DFT results

freestanding HfO2 membrane with (100) faces and 8 cation layers, derived from the tetragonal P42/nmc polymorph, 3 adsorbed HCl per face per 37 Å² surface unit cell, indices based on a 3.6 × 3.6 × 5.2 Å unit cell by r2SCAN+rVV10 (remark: not checked against measurements) -> ⟨d(Cl–cation)⟩ for surface Cl bound to 1 cation 2.46 angstrom, mean QTAIM charge of surface chlorine bonded to 1 cation -0.66 e, average bond length d_avg of surface Cl coordinated to 3 metal atoms 2.77 angstrom, mean net Bader charge of surface Cl coordinated to 3 metal atoms -0.70 e, average bond length d_avg of surface O coordinated to 3 metal atoms 2.08 angstrom, mean net Bader charge of surface O coordinated to 3 metal atoms -1.30 e